DFT results

compound & symmetry & case & method & remark & result \\
\hline
ordered Ga$_{0.8}$Al$_{0.2}$As & Cmc2$_{1}$ & Zn at the Ga position & a hydrogen-like model (on r2SCAN+rVV10's band mass) & a hydrogen-like estimate & E$_{A}$ − E$_{V}$ 0.05 eV; deepest defect level measured from the nearest band edge 0.05 eV \\
Ga$_{4}$Ni$_{3}$ & Ia$\bar{3}$d & - & DFT (r2SCAN) & - & E$_{f}$ -0.41 eV per atom \\
Sc2CBr2 & R-3m & - & QSGW with the vertex & - & fundamental gap from vertex-corrected quasiparticle self-consistent GW 1.97 eV; E$_{g}$^dir (QSGW + vertex) 2.31 eV \\
BaAl2H8 & R-3m & - & DFT (r2SCAN) & - & E$_{f}$ -0.27 eV per atom \\